First-principles data

Task: estimate the PBEsol result for NiCoPAs [Pmm2, No. 25] (at 4 gigapascals).
Answer: density of states within about 0.2 eV of the Fermi energy 0.571 states/eV per atom

Q: What does PBEsol give for HgZn2Se3 [Immm] (at 2.5 GPa)?
A: The density of states within about 0.2 eV of the Fermi energy is 0.360 states/eV per atom.

Task: estimate the WC result for B1 zirconium mononitride.
Answer: density of states within about 0.2 eV of the Fermi energy 0.334 states/eV per atom and average electron speed at the Fermi level 10.17 10⁵ m/s

Q: What does PBE give for CuRh [Cmmm, No. 65] (at 12 gigapascals)?
A: The density of states within about 0.2 eV of the Fermi energy is 1.255 states/eV per atom and the average electron speed at the Fermi level is 3.499 10⁵ m/s.

Task: estimate the LDA result for CuSc2S3Se [P-6m2, No. 187] (uniaxial [11-20] strain of +0.75%).
Answer: density of states within about 0.2 eV of the Fermi energy 0.344 states/eV per atom, spin polarization P close to the Fermi level -36.63 %, largest local spin magnetic moment μ_spin 0.251 Bohr magnetons and σ (uniaxial, tension positive) 0.701 GPa

Task: estimate the PBEsol result for SiMoN2 [P4/mmm, No. 123].
Answer: density of states within about 0.2 eV of the Fermi energy 0.563 states/eV per atom and average electron speed at the Fermi level 5.971 10⁵ m/s

Q: What does PW91 give for CuAgMg [Imma, No. 74] (uniaxial [010] strain of +2%)?
A: The density of states within about 0.2 eV of the Fermi energy is 0.372 states/eV per atom.

Q: What does SCAN give for TaVSi2 [Pmm2, No. 25]?
A: The density of states within about 0.2 eV of the Fermi energy is 0.491 states/eV per atom and the average electron speed at the Fermi level is 4.568 10⁵ m/s.

Q: What does LDA give for ReNbS4 [P-6m2, No. 187] (at 6 gigapascals)?
A: The density of states within about 0.2 eV of the Fermi energy is 0.704 states/eV per atom.

Task: estimate the r2SCAN result for indium bismuthide (InBi) [P63/mmc, No. 194].
Answer: density of states within about 0.2 eV of the Fermi energy 0.583 states/eV per atom and average electron speed at the Fermi level 8.626 10⁵ m/s

Q: What does rSCAN give for Sn4Pt [Ccce, No. 68]?
A: The density of states within about 0.2 eV of the Fermi energy is 0.280 states/eV per atom.

Task: estimate the r2SCAN result for InAuSeTe [R3m, No. 160] (uniaxial [0001] strain of +2.4%).
Answer: density of states within about 0.2 eV of the Fermi energy 0.176 states/eV per atom and average electron speed at the Fermi level 4.418 10⁵ m/s